First-principles data

At the DFT-r2SCAN level, Al7As3Sb4 [R3m] shows an a of 4.219 Å and a unit cell dimension c of 72.39 Å.